DFT results

CoAl (R-3m), biaxially strained by -1% in the (0001) plane | MACE-MPA-0 (machine-learned potential) | energy relative to the unstrained cell 2.372 meV/atom | mean in-plane stress, positive in tension -3.215 GPa